Simulation summary

| Crystal | Space group | Method | Energy of formation [eV/atom] |
|---|---|---|---|
| LaSrLiTeO6 | No. 216 | DFT-r2SCAN | -2.52 |
| NpPO4 | No. 14 | DFT-r2SCAN | -3.11 |